DFT results

Within rev-vdW-DF2, the band of the Si-O stretch of OH bonded to Si (mixed with the bend of OH bonded to Si; motion of the slab's own bonds; 5 modes per cell) at the reacting site after the step Hf-O-H* + AlMe3 → Hf-O-AlMe2* + CH4 (earlier: HfCl4 binds at O-H and loses Cl as HCl, then H2O replaces the grafted group's Cl with OH, releasing HCl (three times)) on hydroxylated α-cristobalite SiO2(101) (single silanols, 4.9 OH/nm²) (1.6 nm² per periodic cell) (remark: the product may have lower forms) is found to have a mean bond distance of the stretching bonds of 1.630 Å.